## B interstitial at the coincidence-lattice interface between C54 TiSi2(001) and Ti-terminated TiN(111), one solute atom per 1.38 nm², matched at 7:19 surface cells, rotated by 4.2°, TiN strained by -3.1% and -3.6%, with a the shortest axis and c the longest
RPBE results
remark: the same calculation in r2SCAN missed its lab check; an idealized interface, with no sites tried inside the TiN; the host has moments that may be an artifact; the interface was relaxed in a higher electronic state; the conductor would break within itself first
Rice-Wang change in the work of separation per solute atom (negative if embrittling) (solute on the TiSi2 fracture surface): 0.11 eV

## wurtzite Al0.67Sc0.33N with 8.33% Ti on the cation sublattice and 8.33% C on the anion sublattice, cell and ions relaxed to zero stress, single Al28Sc16Ti4C4N44 SQS cell
DFT-LDA results
static permittivity perpendicular to c (at fixed strain): 11.01
static permittivity along c (at fixed strain): 16.95

## MoOF* dissociation to MoF* + O* on N/Mo(110) with 7.1 N atoms/nm², cell cross-section 1.12 nm^2
RPBE//rev-vdW-DF2 results
remark: the barrier may be too high, as the path starts above the reactants' lowest state; the saddle has no imaginary mode on a rigid slab
energy of the transition state less that on the clean surface, both relative to the gas: 0.45 eV

## one I dopant at a first-layer Pd lattice site of the Pd(111) slab, off-site relaxation of I
rev-vdW-DF2 results
remark: this method missed its lab check on pure metals
substitution energy (I taken from gaseous HI minus ½ H2, Pd returned to solid Pd): -1.53 eV
segregation energy (from the like site 4.5 Å deep, negative if this site is favored): -1.74 eV

## gas-phase reaction MoO2Cl2(NMe3) → MoO2Cl2 + NMe3
a collision-limit estimate on CCSD(T)//PBE0-D3(BJ) results
remark: not checked against measurements
log10 of an upper bound on the high-pressure rate constant in s⁻¹ (200 °C): 8.4
log10 of an upper bound on the high-pressure rate constant in s⁻¹ (300 °C): 10.3
log10 of an upper bound on the high-pressure rate constant in s⁻¹ (400 °C): 11.5

## substitutional fluorine impurity (F_O) in an amorphous oxide of In and Ga in the atomic ratio 1:1, O site originally coordinated by Ga (1.83 Å) and two In (2.11, 2.16 Å), EF at the CBM, referenced to ½F2 and ½O2
HSE06 (relaxed in HSE06) results
remark: a learned potential made the glass; not checked against measurements; one site in one model
formation energy (charge +1): -0.48 eV

## bixbyite In2O3 [Ia-3, cubic], Ru-on-In substitution (RuIn), charge +2, spin 3/2, on the In site with 6 O at a mean 2.18 Å, about S6 symmetry, nucleus: In with 6 O at 2.10 to 2.33 Å, 3.36 Å from the atom with the most spin, mean of 6 alike
DD-PBE0 on HSE06 geometries results
remark: the isotropic part lacks core polarization
isotropic ¹¹⁵In hyperfine coupling a: 28.9 MHz
axial ¹¹⁵In hyperfine coupling b (A∥ = a + 2b): 2.65 MHz

## GeN → Ge + N (gas phase), parent molecule: germanium mononitride
ωB97M-V//ωB97X-D3(BJ) results
remark: not checked against measurements; an atom's spin-orbit lowering may be too small
bond dissociation energy at 0 K: 3.46 eV

## beta-SiC, As in an interstitial position (As_{i}), in the q = +5 charge state
r²SCAN results
on-site force constant of As (softest direction): 28.0 eV/Å²
on-site force constant of As (intermediate direction): 28.0 eV/Å²
on-site force constant of As (stiffest direction): 29.6 eV/Å²

## non-crystalline SiO2 with 4.1 surface OH groups per square nanometer, tetrakis(dimethylamido)hafnium adsorbed on a full inhibitor layer of tris(dimethylamino)(methyl)silane (bound by SiMe(NMe2)3 + H* → SiC5H15N2* + C2H7N; 1.4 per nm²), simulation cell cross-section 1.45 nm²
transition-state theory on r²SCAN+rVV10 results
remark: not checked against measurements; one patch of a glass that a learned potential made; the slab has a lower form; with estimated vibrations
Arrhenius activation energy of molecular desorption (250 °C): 0.84 eV
log10 of the prefactor of molecular desorption in s⁻¹ (250 °C): 19.1
log10 of the rate constant of molecular desorption in s⁻¹ (150 °C): 9.1
log10 of the rate constant of molecular desorption in s⁻¹ (250 °C): 11.0
log10 of the rate constant of molecular desorption in s⁻¹ (350 °C): 12.3

## pristine ruthenium (0001) substrate, reacted Pt(MeCp)Me3 (split into C2H6Pt (on Ru), C6H7 (on Ru) and CH3 (on Ru)), 0.99 nm⁻² coverage
r²SCAN on r²SCAN+rVV10 geometries results
remark: other products may be lower
work function with the adsorbate: 4.02 eV

## cobalt cluster containing 6 atoms, supported on iridium(111), adsorption only, no surface reaction
r²SCAN+rVV10 results
remark: this method missed its lab check; a larger cell may hold a lower, longer shape
energy of the heaped or upright form less the flat-lying form: 0.85 eV

## tetragonal Mg [I4/mmm, tetragonal]
r²SCAN results
remark: not checked against measurements; in this method it relaxed into a higher symmetry; the lattice has imaginary phonons at 295 K in one or more functionals
ballistic conductance per area (across the (001) plane): 0.920 ×10¹⁵ S/m²
ballistic conductance per area (across the (100) plane): 0.921 ×10¹⁵ S/m²
ballistic conductance per area (across the (110) plane): 0.923 ×10¹⁵ S/m²
ballistic conductance per area (across the (101) plane): 0.921 ×10¹⁵ S/m²
ballistic conductance per area (across the (111) plane): 0.922 ×10¹⁵ S/m²
ballistic conductance per area (mean over all planes): 0.919 ×10¹⁵ S/m²

## Si(100)-(2×1):H with one H bonded to each Si of every dimer, band of the antisymmetric C-H stretch of CH3 bonded to N (the lower in wavenumber of 2 such; 5 modes per cell) at the reacting site after the step Si-H* + HfCp(NMe2)3 → Si-Hf(C5H5)(NMe2)2* + HNMe2, supercell cross-section 1.2 nm²
r²SCAN+rVV10 results
remark: the product may have lower forms
harmonic wavenumber (intensity-weighted mean): 2989 cm-1
anharmonic wavenumber (Morse estimate): 2855 cm-1
harmonic wavenumber with D in place of H: 2212 cm-1

## the reaction Mo(C6H6)(NH3)* → Mo(C6H6)* + NH3* on Mo/N-terminated β-Mo2N(001)
optB88-vdW//rev-vdW-DF2 results
remark: this method puts whole depositions too far uphill; close to its periodic image, so may depend on the cell's size; the program warned about an electronic state
reaction energy (each species adsorbed separately): -0.12 eV

## triply charged cation [Ga(C2H3N3)(H2O)5]³⁺ in water, octahedral, singlet, ligand bound by 1 ring N, protonated at ring N; ligand, in any protonation state: 1,2,3-triazole
B3LYP-D4/C-PCM with no outer waters results
highest harmonic wavenumber: 3785 cm-1

## Sc-doped polar orthorhombic (Pca2_1) HfO2 with Sc on 6.25% of cation sites, compensating vacancies on 1.56% and uncompensated vacancies on 1.56% of the O sites, cell and ions relaxed to zero stress, single Hf30Sc2O62 SQS cell
r²SCAN+rVV10 results
volume per cation site: 33.03 Å³
mean polar displacement of the anions from their fluorite sites: 0.276 Å

## a-SiCN:H with 39 at.% H (modeled as Si36N22C28H54), reaction Si-C + CH3OH → Si-OCH3 + H-C of one molecule with one Si-C bond, at the bond giving the lowest saddle point located
rev-vdW-DF2 on r²SCAN+rVV10 geometries results
remark: barely checked against measurements; the glass is a bond-switching model; probably about 0.2 eV too low, to judge by coupled cluster on molecules
activation barrier (from the molecule's lowest state beside the bond): 1.00 eV

## the reaction 4 RuCp2(g) + 26 Al(CH3)2Cl(g) → Ru4Al13(s) + 13 Al(CH3)Cl2(g) + 20 C2H2(g) + 39 CH3(g)
optB88-vdW//rev-vdW-DF2 results
remark: this method missed its lab check, putting depositions too far uphill
electronic reaction energy: 104.41 eV
reaction free energy with each gas at 1 bar (200 °C): 70.43 eV
reaction free energy with each gas at 1 bar (300 °C): 64.40 eV
reaction free energy with each gas at 1 bar (400 °C): 58.38 eV

## V_O in W(110)/a-Al2O3/W(110), in a-Al2O3, 8.4 Å from the outermost atomic plane of the electrode at interface 2, coordinated by 3 Al, 8.8×10¹³ cm⁻²
r²SCAN results
remark: one site in one model; includes a wider rearrangement of the stack; a lone defect's would differ; not checked against measurements
formation energy at the electrode's Fermi level (against O2 molecules): 6.75 eV
scavenging energy to move this site's O into the electrode (negative if favourable) (between the electrode's inner atoms): 7.05 eV
energy to move this site's O to the nearer interface (negative if favourable): 2.41 eV

## a-InGaZnO4 cooled at a rate of 3 × 10¹² K/s, In atom (neighbours O at 2.08, 2.10, 2.11, 2.13 and 2.32 Å; nearest metal Ga at 3.14 Å; 3.81 Å from the defect) at an O vacancy (charge +1; the missing O was bonded to 1 In, 1 Ga and 2 Zn; nearest metals Ga at 1.6 Å, In at 2.1 Å, Zn at 2.5 Å, Zn at 2.5 Å and Zn at 3.7 Å)
HSE06 on r²SCAN geometries results
remark: a learned potential made the glass; this form is never the stable one in HSE06
net s spin on the atom (in its PAW sphere): 0.004 electrons
net p spin on the atom (in its PAW sphere): 0.001 electrons
net d spin on the atom (in its PAW sphere): 0.000 electrons

## reaction RhO(MeCp)* → Rh(MeCp)* + O* on Rh(111)
harmonic transition-state theory on rev-vdW-DF2 results
remark: this method missed its lab check on barriers
log10 of the forward rate constant in s⁻¹ (200 °C): 11.5
log10 of the forward rate constant in s⁻¹ (300 °C): 11.8
log10 of the forward rate constant in s⁻¹ (400 °C): 12.0
log10 of the backward rate constant in s⁻¹ (300 °C, per site at unit coverages): 9.2

## Mg + Pd system (two neutral atoms in free space), lowest-energy electronic solution found, vs. two non-interacting atoms
scalar-relativistic ωB97M-V results
remark: not checked against measurements
interaction energy (0.2 Å apart): 10063.9 eV
interaction energy (0.25 Å apart): 6174.0 eV
interaction energy (0.3 Å apart): 4046.7 eV
interaction energy (0.35 Å apart): 2809.8 eV
interaction energy (0.4 Å apart): 2019.5 eV
interaction energy (0.45 Å apart): 1457.3 eV

## gaseous Te(NH2)⁺, triplet, cation of: amidotellurium
ωB97X-D3(BJ) results
remark: a ground state's spin is unsure
harmonic wavenumber (mode 1 of 6 in ascending order): 271 cm-1
harmonic wavenumber (mode 2 of 6 in ascending order): 754 cm-1
harmonic wavenumber (mode 3 of 6 in ascending order): 807 cm-1
harmonic wavenumber (mode 4 of 6 in ascending order): 1553 cm-1
harmonic wavenumber (mode 5 of 6 in ascending order): 3540 cm-1
harmonic wavenumber (mode 6 of 6 in ascending order): 3657 cm-1

## S on the Al site at the coincidence interface between RuAl(110) and Si-terminated 3C-SiC(111), one solute per 1.64 nm² of interface, lattice-matched at 13:20 surface cells with a 16.1° twist, mismatch strain of 0.8% and -1.3% taken up by SiC
GGA-PBEsol results
remark: not checked against measurements; an idealized interface, with no sites tried inside the SiC
segregation energy from a substitutional site in bulk RuAl (negative if bound) (most stable site): -0.89 eV

## gaseous V(tBu)Cl3
PBE0-D3(BJ) results
V-C distance (centre to ligand): 1.986 Å
shortest V-Cl distance (centre to ligand): 2.159 Å
longest V-Cl distance (centre to ligand): 2.176 Å
intrinsic atomic orbital charge on the central V: 1.17 e
Bader charge on the central V: 1.76 e

## Rh atom dissolved interstitially in amorphous HfSiO4, EF = Eg/2 above the VBM
r²SCAN results
remark: not checked against measurements; a learned potential made the glass
most stable charge state: 1 e

## AlN(10-10), with one NH2 on each top Al and one H on each top N, reaction N-AlMeCl* + NH3 → N-AlCl(NH2)* + CH4 (co-reactant's ligand exchange; following N-H* + AlMe2Cl → N-AlMeCl* + CH4; the grafted Al is bonded to one N and one NH2 of the surface), 0.93 nm² cell
RPBE//r²SCAN+rVV10 results
remark: not checked against measurements
adsorption energy before reaction (negative if bound): 0.06 eV
reaction energy (from the separated reactants to the separated products): -1.03 eV
reaction energy (from the separated reactants to the separated products, at the best site found): -1.05 eV
reaction energy (from the separated reactants to the adsorbed products, before desorption): -0.90 eV
desorption energy of the gaseous product: -0.13 eV

## gaseous AgCl(CNMe), name: chloro(methyl isocyanide)silver
ωB97M-V//ωB97X-D3(BJ) results
C 2p share of the extra electron's orbital in the relaxed anion: 63 %
N 2p share of the extra electron's orbital in the relaxed anion: 11 %
Ag 5s share of the extra electron's orbital in the relaxed anion: 9 %
share of the extra electron's orbital in the relaxed anion that lies outside the free atoms' occupied shells: 5 %
root-mean-square radius of the extra electron's orbital in the relaxed anion: 2.0 Å

## interfacial F in the Rh(111)/Ta-TaN(0001) coincidence interface (Ta-terminated TaN, WC structure type), substituting for Rh 0.4 Å from the interface plane, towards the TaN, one solute atom per 1.00 nm², matched at 16:13 surface cells, rotated by 13.9°, TaN strained by 1.5% and 1.5%
r²SCAN results
remark: not checked against measurements; an idealized interface, with no sites tried inside the TaN; the solute relaxes over 1 Å off that site
segregation energy from a substitutional site in bulk Rh (negative if bound): -1.53 eV

## SrTiO3 (perovskite, 4 f.u. cell, 1 Zr in place of Ti), fully strained (110) epi film on SrRuO3, SG P1, pc axes a ≤ b
PBEsol on r²SCAN+rVV10 geometries results
remark: not checked against measurements; for one orientation of the dopants
mean Born effective charge of Sr along a: 2.52 e
mean Born effective charge of Sr along b: 2.53 e
mean Born effective charge of Sr along c: 2.55 e
mean Born effective charge of Zr along a: 6.53 e
mean Born effective charge of Zr along b: 6.47 e
mean Born effective charge of Zr along c: 6.64 e

## the reaction CH3O* → HCHO* + H* on Al-terminated Al3Ti(110)
rev-vdW-DF2 results
remark: not checked against measurements
reaction energy (each species adsorbed separately): 0.85 eV